Simulation summary

Calculations on a C–La defect pair (C_Al–La_Al) in sapphire (Al2O3) with PBE0 (remark: C_Al–La_Al(-3) has rearranged away from the named sites; the host may rearrange around C_Al(-3)) yield an E_bind (positive = bound) for C_Al^{-3} + La_Al^{0} -> (C_Al-La_Al)^{-3} of 0.92 eV.